Calculated properties

At the r2SCANh level, HfPb₂O₆ (space group P3̄1m) shows a computed band gap of 2.35 eV. According to GGA-PBEsol, AgPO₃ (space group C2/m) has a computed band gap of 0.82 eV.